formula & symmetry & system & theory & remark & energy of substitution [eV] \\
\hline
Tl2Pt2O7 pyrochlore & - & Ge incorporated on the Tl sublattice, site fraction 1/8 & MACE-MPA-0 (machine-learned potential) & - & -1.3 \\
nickel aluminate (NiAl2O4) & No. 141 & Bi incorporated on the Ni sublattice, site fraction 1/4 & SCAN+rVV10 & doubtful: it includes the strain energy of another functional's geometry & 0.9 \\